Task: estimate the HSE06 hybrid DFT result for B19 TiPd (Pmma) (+2.4% biaxial strain in the (100) plane).
Answer: lowest optical phonon at the zone centre (negative if imaginary) 73.14 cm⁻¹

Task: estimate the DFT (PBEsol) result for the titanium rhodium arsenide TiRhAs (#189).
Answer: lowest optical phonon at the zone centre (negative if imaginary) 79.10 cm⁻¹

Q: What does r2SCAN meta-GGA give for the Ti-Ru-Rh compound Ti₃RuRh₂ (#123)?
A: The lowest optical phonon at the zone centre (negative if imaginary) is 97.47 cm⁻¹.

Task: estimate the optB88-vdW result for KAuSe2 (P4/mbm) (-3% biaxial strain in the (100) plane).
Answer: lowest optical phonon at the zone centre (negative if imaginary) 28.13 cm⁻¹

Task: estimate the SevenNet-0+D3(BJ) (machine-learned potential) result for Na₂CdSiSe₂Te₂ (#5) (on the lattice of Ag2CdSiSe2Te2).
Answer: lowest optical phonon at the zone centre (negative if imaginary) 10.11 cm⁻¹

Task: estimate the r2SCAN meta-GGA result for the Sr-Pt-Hg compound SrPt₂Hg₃ (#191) (+1.12% shear strain between [0001] and [11-20]).
Answer: lowest optical phonon at the zone centre (negative if imaginary) 10.32 cm⁻¹

Task: estimate the DFT (PBEsol) result for high-temperature hexagonal barium aluminate (+0.75% uniaxial strain along [1-100]).
Answer: lowest optical phonon at the zone centre (negative if imaginary) 31.53 cm⁻¹

Q: What does SevenNet-0 (machine-learned potential) give for the Mg-Sc-Rh compound Mg₃Sc₄Rh (#123) (remark: doubtful: it relaxed to a cell whose proportions differ from the given one's by over 8%)?
A: The lowest optical phonon at the zone centre (negative if imaginary) is 50.51 cm⁻¹.

Q: What does DFT (PBEsol) give for Mg3Au2Cu (Cmmm) (on the lattice of Mg3Ir2Cu)?
A: The lowest optical phonon at the zone centre (negative if imaginary) is 55.58 cm⁻¹.

Task: estimate the DFT-LDA result for Sn₄Si₃C (#156) (+2.25% biaxial strain in the (0001) plane).
Answer: lowest optical phonon at the zone centre (negative if imaginary) 46.62 cm⁻¹

Q: What does optB88-vdW give for Sn₃S₂Se₂Te₂ (#156)?
A: The lowest optical phonon at the zone centre (negative if imaginary) is 17.39 cm⁻¹.

Q: What does r2SCAN meta-GGA give for ordered Cd₀.₂₅Zn₀.₇₅O (#156)?
A: The lowest optical phonon at the zone centre (negative if imaginary) is 41.77 cm⁻¹, the mean lattice thermal conductivity at 300 K is 12.46 W/(m K), the lattice thermal conductivity across the c axis at 300 K is 15.29 W/(m K), the lattice thermal conductivity along the c axis at 300 K is 6.814 W/(m K) and the mean lattice thermal conductivity at 300 K with a single isotope of each element is 13.22 W/(m K).

Q: What does PET-OMAD-S+D3(BJ) (machine-learned potential) give for ordered InAs₀.₅P₀.₂₅Sb₀.₂₅ (#82)?
A: The lowest optical phonon at the zone centre (negative if imaginary) is 44.95 cm⁻¹.

Q: What does DFT (PBEsol) give for the Nb-Mo compound Nb₂Mo₃ (#12)?
A: The lowest optical phonon at the zone centre (negative if imaginary) is 150.8 cm⁻¹.

Q: What does DFT-LDA give for Hg2Br3I (Cm) (at 1 GPa) (remark: doubtful: it relaxed to a cell whose proportions differ from the given one's by over 8%)?
A: The lowest optical phonon at the zone centre (negative if imaginary) is 21.98 cm⁻¹.

Q: What does DFT (PBEsol) give for ordered WNbGe₁.₅Si₂.₅ (#99)?
A: The lowest optical phonon at the zone centre (negative if imaginary) is 133.7 cm⁻¹, the resistivity from phonons at 300 K (in the basal plane) is 12.88 μΩ cm, the resistivity from phonons at 300 K (along c) is 42.44 μΩ cm, the electron-phonon coupling constant λ is 0.188 and the electrons' mean free path at 300 K is 13.12 nm.